Task: estimate the r²SCAN result for rhombohedral AgAl6 in R-3.
Answer: electronic DOS in a window of about ±0.4 eV centered on the Fermi energy 0.355 states/eV per atom

Task: estimate the LDA result for a neutral Te monovacancy in trigonal CrSeTe in P3m1 (27 atoms per supercell).
Answer: electronic DOS in a window of about ±0.4 eV centered on the Fermi energy 0.519 states/eV per atom, spin polarization ratio near the Fermi energy 59.69 %, total magnetic moment per cell 21.64 μB and largest atomic spin magnetic moment 3.004 μB

Task: estimate the WC result for hexagonal Co5Cu in P-62m.
Answer: electronic DOS in a window of about ±0.4 eV centered on the Fermi energy 0.866 states/eV per atom, spin polarization ratio near the Fermi energy -57.87 % and largest atomic spin magnetic moment 1.601 μB

Task: estimate the LDA result for Ga substituting for Sn in SnGeSe4 in P-3m1 (1 in 4).
Answer: electronic DOS in a window of about ±0.4 eV centered on the Fermi energy 0.394 states/eV per atom

Q: What does PBEsol give for Bi substituting for Ge (site 1 of 2) in Ge2Sn3 in C2/m (1 in 12)?
A: The electronic DOS in a window of about ±0.4 eV centered on the Fermi energy is 0.217 states/eV per atom.

Q: What does PBE give for neutral antisite Pt on the Sc sublattice in Cu3Au-type ScPt3 (32 atoms per supercell) (remark: doubtful)?
A: The electronic DOS in a window of about ±0.4 eV centered on the Fermi energy is 0.790 states/eV per atom.

Q: What does rSCAN give for hexagonal Ba3N in P6_3/mcm?
A: The electronic DOS in a window of about ±0.4 eV centered on the Fermi energy is 0.775 states/eV per atom.

Q: What does PBEsol give for Si substituting for In (site 1 of 2) in In2GaSb3 in P3m1 (1 in 8) (remark: doubtful)?
A: The electronic DOS in a window of about ±0.4 eV centered on the Fermi energy is 0.140 states/eV per atom.

Q: What does PBEsol give for Bi substituting for Si in B20 NiSi (with 12.5% bismuth)?
A: The electronic DOS in a window of about ±0.4 eV centered on the Fermi energy is 0.414 states/eV per atom.

Task: estimate the LAK result for Nb substituting for Ta (site 1 of 3) in hexagonal TaVN2 in P-6 (with 16.7% niobium).
Answer: electronic DOS in a window of about ±0.4 eV centered on the Fermi energy 0.199 states/eV per atom

Q: What does optB88-vdW give for K substituting for Sr in B2 SrCd (sublattice concentration 1/16)?
A: The electronic DOS in a window of about ±0.4 eV centered on the Fermi energy is 0.748 states/eV per atom.

Q: What does PBE give for N substituting for O (5-fold site) in tetragonal YBaCuFeO5 in P4mm (with 20% nitrogen)?
A: The electronic DOS in a window of about ±0.4 eV centered on the Fermi energy is 0.264 states/eV per atom, the spin polarization ratio near the Fermi energy is 21.10 %, the total magnetic moment per cell is 3.428 μB and the largest atomic spin magnetic moment is 2.796 μB.

Q: What does PBEsol give for Zn substituting for Ni (4-fold site) in orthorhombic LaNi2As2 in Cmme (sublattice concentration 1/12)?
A: The electronic DOS in a window of about ±0.4 eV centered on the Fermi energy is 0.436 states/eV per atom.

Task: estimate the PBE+D3(BJ) result for Sb substituting for Te (next to 3 Ta) in trigonal TaWSe2Te2 in P3m1 (sublattice concentration 1/8) (remark: doubtful: the average over energy may be far from the value at the Fermi level itself, and can even change the other way).
Answer: electronic DOS in a window of about ±0.4 eV centered on the Fermi energy 0.417 states/eV per atom

Task: estimate the LAK result for Zr substituting for W (site 2 of 3) in W7Mo in P-4m2 (3.57% Zr).
Answer: electronic DOS in a window of about ±0.4 eV centered on the Fermi energy 0.386 states/eV per atom

Q: What does PBEsol give for a neutral Te vacancy in a sheet of HfTaS2Te2 (36-atom cell) (remark: doubtful)?
A: The electronic DOS in a window of about ±0.4 eV centered on the Fermi energy is 0.425 states/eV per atom.

Task: estimate the PBEsol result for hexagonal Zr3Ti2Si3 in P6_3/mcm.
Answer: electronic DOS in a window of about ±0.4 eV centered on the Fermi energy 0.579 states/eV per atom

Q: What does r²SCAN give for Cr3Si-type Nb3Al?
A: The electronic DOS in a window of about ±0.4 eV centered on the Fermi energy is 1.205 states/eV per atom.

Q: What does r2SCAN+D3(BJ) give for Mg substituting for Ga (site 1 of 6) in trigonal Ga6N3P2As in P3m1 (with 16.7% magnesium)?
A: The electronic DOS in a window of about ±0.4 eV centered on the Fermi energy is 0.141 states/eV per atom.

Task: estimate the LDA result for a neutral N vacancy in Cu2NF in P-4m2 (32-atom cell).
Answer: electronic DOS in a window of about ±0.4 eV centered on the Fermi energy 0.352 states/eV per atom

Q: What does SCAN give for Sb at a substitutional site (site 1 of 2) in hexagonal Sn in P6_3/mmc (with 12.5% antimony)?
A: The electronic DOS in a window of about ±0.4 eV centered on the Fermi energy is 0.333 states/eV per atom.

Task: estimate the r2SCAN+D3(BJ) result for a neutral S vacancy (next to 3 Mo) in NbMoS2Se2 in P3m1 (24-atom cell).
Answer: electronic DOS in a window of about ±0.4 eV centered on the Fermi energy 0.418 states/eV per atom

Q: What does PBEsol give for Zn substituting for Co in trigonal CoPdNi in P-3m1 (with 25% zinc)?
A: The electronic DOS in a window of about ±0.4 eV centered on the Fermi energy is 1.210 states/eV per atom, the spin polarization ratio near the Fermi energy is -59.91 %, the total magnetic moment per cell is 8.438 μB and the largest atomic spin magnetic moment is 1.813 μB.

Task: estimate the r2SCAN+rVV10 result for Br substituting for O (next to 2 Ta and 1 W) in orthorhombic TaWO4 in Cmmm (with 6.25% bromine).
Answer: electronic DOS in a window of about ±0.4 eV centered on the Fermi energy 0.418 states/eV per atom